Calculated properties

(10$\bar{1}$0)-oriented KRhSe$_2$ surface (space group P$\bar{3}$m1, No. 164), 13.2 Å thick film by r2SCAN => VBM depth below vacuum 3.97 eV
BaYCuNiO$_5$ (space group P4mm, No. 99), neutral V$_\text{Y}$ center, 36 atoms per supercell by r2SCAN => mean radial shift ⟨Δr⟩ of the defect's first neighbours (negative if inward) 0.189 Å, maximum displacement of a host atom from its unrelaxed position 0.227 Å
Y4CSeS2 (space group P2/m), Br substituting for S (site 2 of 2), 1 in 8 by HSE06 => substitutional energy 1.21 eV
(10$\bar{1}$0)-oriented CoSnF$_6$ surface (space group R$\bar{3}$, No. 148), 6.0 Å thick film by PBEsol => electron affinity 6.53 eV
VPt$_3$ (space group P2$_1$/m, No. 11) by r2SCAN => unit-cell edge length a 4.784 Å, unit cell dimension b 5.465 Å, unit-cell parameter c 9.103 Å, crystallographic density D$_x$ 18.06 g/cc, nearest-neighbor distance averaged over all atoms 2.686 Å, conventional unit-cell parameter β 100.5 deg
ZnVO$_3$ (space group Cmcm, No. 63) by TM => effective mass of electrons 1.47 m_0
TiAuAl (space group I4mm, No. 107) by PET-MAD-S 1.6 (machine-learned potential) => E$_{form}$ -0.42 eV/atom
kutnahorite (CaMnC$_2$O$_6$) by PBEsol+DMFT => largest screened d-shell local moment in the paramagnetic phase 4.854 Bohr magnetons, max. instantaneous d moment 4.869 Bohr magnetons